DFT results

| compound | symmetry | system | theory | volume [A^3/atom] |
|---|---|---|---|---|
| strontium cadmium oxide SrCd₃O₄ | Pm3̄m, No. 221 | - | OFR2 | 14.0 |
| GaAl₃InCuO₈ | R3m, No. 160 | (0001) plane strained biaxially by -1.5% | HSE | 9.9 |
| InGaBi₂ intermetallic | Pmm2, No. 25 | - | GGA-PBEsol | 26.9 |
| Zn2SeTe | P-4m2 | +1% uniaxial strain along [001] | GGA-PBEsol | 25.1 |